DFT results

* Mo3Rh in Pm-3n, fixed Nb3Rh cell: r²SCAN DOS near E_F (about ±0.2 eV) 1.412 states/eV per atom